DFT results

| Formula | Space group | System | Method | Remark | Result |
|---|---|---|---|---|---|
| TiRu | Pm3̄m | vacancy-mediated migration of magnesium, Ti-site substitutional–vacancy pair, vacancy also on the Ti site | r2SCAN | - | Bader charge of Mg (at the transition state) 1.58 e; magnetic moment of Mg (at the transition state) 0 μB; relaxation volume (at the transition state) 0.0 Å³; shortest Mg-Ru distance (at the transition state) 2.69 Å; shortest Mg-Ti distance (at the transition state) 3.01 Å |
| gaseous Hf(NMe2)3(OAc)⁺ | - | doublet, cation of: (acetato)tris(dimethylamido)hafnium | ωB97X-D3(BJ) | - | smallest N-Hf-O angle 83 degrees; largest N-Hf-O angle 143 degrees; O-Hf-O angle 60 degrees |
| amorphous phase of In-Ga-Zn-O with 3:1:1 cation stoichiometry | - | O atom (bonded to 2 In and 1 Ga; 3.57 Å from the defect) at interstitial H (charge +1; as a hydroxyl; nearest metals Zn at 2.2 Å, In at 2.4 Å, In at 2.6 Å, Ga at 2.6 Å and In at 2.9 Å) | LAK on r2SCAN geometries | such values missed their lab check; a learned potential made the glass | quadrupole coupling C_Q of ¹⁷O 4.58 MHz |
| bare C54-TiSi2(001) | - | C atom (bonded to H and 2 C, and to Ti of the surface; one of 4 alike) of intact adsorbed HfCp(NMe2)3, coverage 0.64 per nm² | r2SCAN ΔSCF on r2SCAN+rVV10 geometries | its lab check passed, but had no case like this; the thin slab distorts; the surface is metastable, as it has a lower form; partly dissociated, with a bond stretched by over 18%; at best metastable, as a reacted form is lower | core-level C 1s binding energy (from the Fermi level, calibrated to one measured line) 284.55 eV |